DFT results

compound & case & functional & remark & result \\
\hline
germanium-doped InP (F-43m) with a dopant concentration of 6.1×10²⁰ atoms/cm³ (3.12% of the phosphorus replaced) & neutral dopant in a periodic supercell, lattice parameters fixed at undoped r2SCAN+rVV10 values, -43m site symmetry & r2SCAN & not checked against measurements & avg. NN bond length at the Ge atom 2.573 Å; Ge displacement from the substitutional site 0.00 Å; ⟨d$_{NN}$⟩ of the replaced atom in the pure host 2.549 Å \\
Ge-doped GaN (P63mc, 1.39% of Ga sites substituted, 6.1×10²⁰ cm⁻³) & periodic doping, neutral charge state, lattice vectors held at pristine r2SCAN values, 3m symmetry at the dopant & r2SCAN & not checked against measurements & avg. NN bond length at the Ge atom 1.887 Å; shortest Ge nearest-neighbor distance 1.885 Å; maximum nearest-neighbor (NN) distance d$_{max}$ of Ge 1.891 Å; Ge displacement from the substitutional site 0.00 Å; ⟨d$_{NN}$⟩ of the replaced atom in the pure host 1.948 Å \\